MgCd2Sc3Ta3 in Fmm2; PET-OMat-S (machine-learned potential); volume: 20.5 Å³ per atom
NaSr₄B₃N₆ in Im-3m; PET-OMAD-S (machine-learned potential); longitudinal speed of sound in a polycrystal: 5.779 km/s; transverse speed of sound in a polycrystal: 3.317 km/s; elastic Debye temperature: 444.7 K
Rh₇Pt₅ in C2/m, substitutional iron on the rhodium site (Fe(Rh)) (next to 5 Pt and 7 Rh), 1 out of 21; PBEsol; density of states within about 0.4 eV of the Fermi level: 1.454 states/eV per atom; spin polarisation near the Fermi level: 3.70 %; net spin moment of the cell: 4.371 μB; largest spin moment on one atom: 3.094 μB
HfSnO₄ in Pmmm, neutral tin vacancy (V(Sn)) (site 2 of 2), supercell size: 24 atoms; r2SCAN (remark: doubtful: the moment doesn't fit the electron count, so bands are partly filled on this k-mesh); net spin moment of the cell: 2.856 μB; largest spin moment on one atom: 0.476 μB